Calculated properties

reaction cyclo[C(C(C)(CH2))CCC(CH2)CHCH]* → cyclo[C(CH2)CCCCHCH]* + CH2CC* on Ru(10-15) by rev-vdW-DF2 (remark: not checked against measurements) -> surface reaction energy ΔE, each adsorbate in its own cell 0.49 eV
HF(ads) → F(ads) + H(ads) on Mo(110) at 11.6 nm⁻² C precoverage, 1.12 nm² cell by optB88-vdW//rev-vdW-DF2 (remark: not checked against measurements; the surface itself rearranges; the layer rearranges into a lower form than its reference; an adsorbed state may be short-lived; the layer has a lower arrangement that the search missed; the search may have missed a lower arrangement of the layer; may include a further rebuilding of the surface) -> surface reaction energy ΔE, each adsorbate in its own cell -1.79 eV